Simulation summary

LAK on r2SCAN geometries gives an O atom (bonded to 2 Ga and 1 Zn; 3.53 Å from the defect) at an O vacancy (charge +2; the missing O was bonded to 2 In and 2 Zn; nearest metals Zn at 2.2 Å, Zn at 2.7 Å, In at 2.9 Å, Ga at 3.1 Å and Ga at 3.1 Å) in amorphous mixed oxide of indium, gallium and zinc in the atomic proportions 3:1:1 (remark: such values missed their lab check; a learned potential made the glass) an electric quadrupole coupling constant C_Q of the O-17 nucleus of 4.38 MHz.
r2SCAN meta-GGA predicts that an O atom (bonded to 2 Ga and 1 Zn; 3.79 Å from the defect) at an O vacancy holding two H (charge 0; as two H on metals; the missing O was bonded to 2 Ga and 1 Zn; nearest metals Ga at 1.7 Å, Ga at 1.9 Å, Zn at 3.4 Å, In at 3.9 Å and Ga at 4.1 Å) in amorphous InGaZnO4 of low density (5.24 g/cm³) (remark: such values missed their lab check; a learned potential made the glass) has an electric quadrupole coupling constant C_Q of the O-17 nucleus of 5.28 MHz and an EFG tensor asymmetry of 0.46.
HSE06 on r2SCAN geometries gives an O atom (bonded to 1 In and 3 Zn; 3.71 Å from the defect) at an O vacancy (charge 0; the missing O was bonded to 3 In; nearest metals In at 1.8 Å, In at 1.9 Å, In at 2.3 Å, Zn at 3.1 Å and Zn at 3.2 Å) in In-Zn-O in the amorphous phase (In:Zn at. ratio 1:5) (remark: such values missed their lab check; a learned potential made the glass) an electric quadrupole coupling constant C_Q of the O-17 nucleus of -2.94 MHz.
LAK on r2SCAN geometries gives an O atom (bonded to 1 In and 2 Ga; 2.70 Å from the defect) at an O vacancy (charge 0; the missing O was bonded to 2 In and 2 Ga; nearest metals In at 1.9 Å, Ga at 2.2 Å, In at 2.3 Å, Ga at 2.4 Å and In at 2.9 Å) in amorphous In-Ga-Zn oxide (In:Ga:Zn = 3:2:1) (remark: such values missed their lab check; a learned potential made the glass; the sign means little, as η is near 1) an electric quadrupole coupling constant C_Q of the O-17 nucleus of -4.59 MHz.
LAK on r2SCAN geometries predicts that an O atom (bonded to 1 Ga and 2 Zn; 3.38 Å from the defect) at an O vacancy holding one H (charge -1; as H on metal; the missing O was bonded to 1 In and 2 Ga; nearest metals Ga at 1.9 Å, In at 2.0 Å, Ga at 2.7 Å, Zn at 3.1 Å and Zn at 3.3 Å) in amorphous mixed oxide of indium, gallium and zinc in the atomic proportions 2:1:1 (remark: such values missed their lab check; a learned potential made the glass; it may ionize in a larger cell; metals trap two of the electrons, and in HSE06 such forms are almost never as stable as charge +1) has an electric quadrupole coupling constant C_Q of the O-17 nucleus of 4.46 MHz.
HSE06 on r2SCAN geometries gives an O atom (bonded to 1 In and 2 Ga at 1.84 to 2.18 Å) in In-Ga-O in the amorphous phase (In:Ga at. ratio 1:1) (defect-free, melt-quenched sample 3) (remark: such values missed their lab check; a learned potential made the glass) an electric quadrupole coupling constant C_Q of the O-17 nucleus of 5.91 MHz.
LAK on r2SCAN geometries predicts that an O atom (bonded to 3 In and 1 Zn; 2.57 Å from the defect) at an O vacancy holding one H (charge -1; as H on metal; the missing O was bonded to 4 In; nearest metals Ga at 1.7 Å, In at 1.7 Å, In at 1.8 Å, In at 3.2 Å and Zn at 3.6 Å) in amorphous mixed oxide of indium, gallium and zinc in the atomic proportions 4:1:1 (remark: such values missed their lab check; a learned potential made the glass; it may ionize in a larger cell; metals trap two of the electrons, and in HSE06 such forms are almost never as stable as charge +1) has an electric quadrupole coupling constant C_Q of the O-17 nucleus of 1.29 MHz.
LAK on r2SCAN geometries gives an O atom (bonded to 2 Ga and 1 Zn; 3.97 Å from the defect) at interstitial H (charge -1; as H on metal; nearest metals Zn at 1.6 Å, Zn at 1.7 Å, Zn at 2.4 Å, Zn at 2.8 Å and Ga at 3.5 Å) in Ga-Zn-O in the amorphous phase (Ga:Zn at. ratio 2:1) (remark: such values missed their lab check; a learned potential made the glass; usually not the lowest form at this charge; includes a lasting rearrangement of the glass) an electric quadrupole coupling constant C_Q of the O-17 nucleus of 4.85 MHz.
LAK on r2SCAN geometries gives an O atom (bonded to 2 In and 1 Ga at 1.87 to 2.22 Å) in amorphous In-Ga-Zn oxide (In:Ga:Zn = 1:3:2) (defect-free, quenched sample 4) (remark: such values missed their lab check; a learned potential made the glass) an electric quadrupole coupling constant C_Q of the O-17 nucleus of 5.28 MHz.
HSE06 on r2SCAN geometries predicts that an O atom (of a hydroxyl; neighbours Zn at 2.06 Å (which has 5 O), In at 2.12 Å (6 O); H at 0.971 Å; 0.97 Å from the defect) at interstitial H (charge -1; as a hydroxyl; nearest metals In at 2.4 Å, Zn at 2.5 Å, In at 2.6 Å, Zn at 2.6 Å and Ga at 3.5 Å) in amorphous mixed oxide of indium, gallium and zinc in the atomic proportions 1:1:4 (remark: such values missed their lab check; a learned potential made the glass; it may ionize in a larger cell; metals trap two of the electrons, and in HSE06 such forms are almost never as stable as charge +1) has an electric quadrupole coupling constant C_Q of the O-17 nucleus of -6.16 MHz and an EFG tensor asymmetry of 0.65.
r2SCAN meta-GGA predicts that an O atom (bonded to 2 In and 2 Zn; 3.57 Å from the defect) at an O vacancy (charge 0; the missing O was bonded to 2 In and 2 Zn; nearest metals In at 1.5 Å, Zn at 1.9 Å, In at 2.6 Å, Zn at 3.0 Å and Zn at 3.0 Å) in amorphous In-Zn oxide (In:Zn = 1:2) (remark: such values missed their lab check; a learned potential made the glass) has an electric quadrupole coupling constant C_Q of the O-17 nucleus of -2.60 MHz and an EFG tensor asymmetry of 0.58.
r2SCAN meta-GGA gives an O atom (bonded to 1 Ga and 2 Zn at 1.85 to 1.97 Å) in amorphous mixed oxide of indium, gallium and zinc in the atomic proportions 1:1:2 (defect-free, melt-quenched sample 1) (remark: such values missed their lab check; a learned potential made the glass; the sign means little, as η is near 1) an electric quadrupole coupling constant C_Q of the O-17 nucleus of 4.09 MHz and an EFG tensor asymmetry of 0.98.
r2SCAN meta-GGA predicts that an O atom (bonded to 4 In; 3.57 Å from the defect) at an O vacancy (charge +2; the missing O was bonded to 4 In; nearest metals In at 2.3 Å, In at 2.3 Å, In at 2.5 Å, In at 3.0 Å and In at 3.2 Å) in In-Ga-O in the amorphous phase (In:Ga at. ratio 3:1) (remark: such values missed their lab check; a learned potential made the glass; includes a lasting rearrangement of the glass) has an electric quadrupole coupling constant C_Q of the O-17 nucleus of -2.80 MHz and an EFG tensor asymmetry of 0.13.
LAK on r2SCAN geometries predicts that an O atom (neighbours Zn at 2.02 Å (which has 3 O), In at 2.19 Å (6 O), In at 2.22 Å (5 O), In at 2.24 Å (6 O); 3.19 Å from the defect) at interstitial H (charge -1; as H on metal; nearest metals Zn at 1.6 Å, Ga at 1.8 Å, In at 3.0 Å, Zn at 3.5 Å and In at 3.5 Å) in amorphous mixed oxide of indium, gallium and zinc in the atomic proportions 2:1:2 (remark: such values missed their lab check; a learned potential made the glass; usually not the lowest form at this charge; includes a lasting rearrangement of the glass) has an electric quadrupole coupling constant C_Q of the O-17 nucleus of 1.88 MHz and an EFG tensor asymmetry of 0.67.
LAK on r2SCAN geometries predicts that an O atom (bonded to 3 Ga; 3.55 Å from the defect) at an O vacancy holding two H (charge 0; as two H on metals; the missing O was bonded to 1 In, 2 Ga and 1 Zn; nearest metals Zn at 1.9 Å, Ga at 2.0 Å, In at 2.2 Å, Ga at 3.0 Å and Ga at 3.2 Å) in amorphous In-Ga-Zn oxide (In:Ga:Zn = 1:2:1) (remark: such values missed their lab check; a learned potential made the glass; includes a lasting rearrangement of the glass) has an electric quadrupole coupling constant C_Q of the O-17 nucleus of 4.25 MHz.
HSE06 on r2SCAN geometries predicts that an O atom (bonded to 1 In and 2 Ga; 2.74 Å from the defect) at interstitial H (charge -1; as H on metal; nearest metals Ga at 1.5 Å, Ga at 2.1 Å, In at 2.8 Å, Ga at 2.8 Å and In at 2.9 Å) in In-Ga-O in the amorphous phase (In:Ga at. ratio 1:2) (remark: such values missed their lab check; a learned potential made the glass; usually not the lowest form at this charge) has an electric quadrupole coupling constant C_Q of the O-17 nucleus of 6.15 MHz.
LAK on r2SCAN geometries gives an O atom (bonded to 3 In and 1 Ga; 3.05 Å from the defect) at an O vacancy (charge +2; the missing O was bonded to 3 In and 1 Ga; nearest metals Ga at 2.1 Å, In at 2.2 Å, In at 2.6 Å, In at 2.6 Å and Ga at 3.3 Å) in In-Ga-O in the amorphous phase (In:Ga at. ratio 2:1) (remark: such values missed their lab check; a learned potential made the glass) an electric quadrupole coupling constant C_Q of the O-17 nucleus of 3.93 MHz.
HSE06 on r2SCAN geometries gives an O atom (bonded to 2 In and 2 Zn; 3.67 Å from the defect) at interstitial H (charge -1; as a hydroxyl; nearest metals Zn at 2.1 Å, In at 2.4 Å, Zn at 2.5 Å, Zn at 2.6 Å and Zn at 2.9 Å) in amorphous mixed oxide of indium, gallium and zinc in the atomic proportions 5:1:6 (remark: such values missed their lab check; a learned potential made the glass; the structure isn't a minimum in HSE06; it may ionize in a larger cell; metals trap two of the electrons, and in HSE06 such forms are almost never as stable as charge +1; includes a lasting rearrangement of the glass) an electric quadrupole coupling constant C_Q of the O-17 nucleus of 2.42 MHz.
r2SCAN meta-GGA predicts that an O atom (bonded to 3 Ga; 2.72 Å from the defect) at an O vacancy (charge 0; the missing O was bonded to 3 Ga; nearest metals Ga at 1.4 Å, Ga at 1.5 Å, Ga at 2.1 Å, Ga at 3.2 Å and Ga at 3.3 Å) in Ga-Zn-O in the amorphous phase (Ga:Zn at. ratio 5:1) (remark: such values missed their lab check; a learned potential made the glass) has an electric quadrupole coupling constant C_Q of the O-17 nucleus of 6.55 MHz and an EFG tensor asymmetry of 0.38.
HSE06 on r2SCAN geometries gives an O atom (bonded to 2 In and 2 Zn; 3.40 Å from the defect) at interstitial H (charge +1; as a hydroxyl; nearest metals Zn at 2.2 Å, Ga at 2.5 Å, In at 2.7 Å, In at 2.7 Å and In at 2.7 Å) in amorphous mixed oxide of indium, gallium and zinc in the atomic proportions 5:1:3 (remark: such values missed their lab check; a learned potential made the glass; the structure isn't a minimum in HSE06; the sign means little, as η is near 1) an electric quadrupole coupling constant C_Q of the O-17 nucleus of 2.28 MHz.
HSE06 on r2SCAN geometries predicts that an O atom (bonded to 3 Ga; 3.39 Å from the defect) at an O vacancy holding one H (charge +1; as H on metal; the missing O was bonded to 3 Ga; nearest metals Ga at 1.7 Å, Ga at 1.9 Å, Ga at 2.5 Å, Ga at 3.1 Å and Ga at 3.5 Å) in am-Ga2O3 (remark: such values missed their lab check; a learned potential made the glass) has an electric quadrupole coupling constant C_Q of the O-17 nucleus of 5.97 MHz.